{"compound": "TiVCo", "space_group": "Amm2", "method": "DFT-r2SCAN", "ε_1 at 633 nm": 0.29, "imaginary part of the dielectric function at 633 nm": 31}
{"compound": "tetragonal YbCo2Si2", "space_group": "I4/mmm", "method": "DFT-r2SCAN", "ε_1 at 633 nm": -3.6, "imaginary part of the dielectric function at 633 nm": 15}
{"compound": "tetragonal SrIrZnSn2", "space_group": "P4/nmm", "method": "DFT-r2SCAN", "ε_1 at 633 nm": 0.19, "imaginary part of the dielectric function at 633 nm": 21}
{"compound": "tetragonal LaCoCuGe2", "space_group": "I-4m2", "method": "DFT-r2SCAN", "ε_1 at 633 nm": 1.2, "imaginary part of the dielectric function at 633 nm": 16}
{"compound": "CoGaSn2Te", "space_group": "P4/mmm", "method": "DFT-r2SCAN", "ε_1 at 633 nm": 28, "imaginary part of the dielectric function at 633 nm": 32}
{"compound": "YNi2RuGa4", "space_group": "R-3m", "method": "DFT-r2SCAN", "ε_1 at 633 nm": -1.6, "imaginary part of the dielectric function at 633 nm": 17}
{"compound": "KTi3Bi5", "space_group": "P6/mmm", "method": "r²SCAN+rVV10", "ε_1 at 633 nm": 6.5, "imaginary part of the dielectric function at 633 nm": 8.0}
{"compound": "rhombohedral CrMnNi4Sn2", "space_group": "R-3m", "method": "DFT-r2SCAN", "ε_1 at 633 nm": -0.37, "imaginary part of the dielectric function at 633 nm": 15}
{"compound": "orthorhombic Au5Al4", "space_group": "Immm", "method": "DFT-r2SCAN", "ε_1 at 633 nm": -15, "imaginary part of the dielectric function at 633 nm": 31}
{"compound": "orthorhombic PrNiGe3", "space_group": "Cmmm", "method": "DFT-r2SCAN", "ε_1 at 633 nm": 1.4, "imaginary part of the dielectric function at 633 nm": 21}
{"compound": "TiAgAl", "space_group": "Cmcm", "method": "DFT-r2SCAN", "ε_1 at 633 nm": 1.8, "imaginary part of the dielectric function at 633 nm": 25}
{"compound": "monoclinic TiTa3Mo", "space_group": "Cm", "method": "DFT-r2SCAN", "ε_1 at 633 nm": -3.0, "imaginary part of the dielectric function at 633 nm": 17}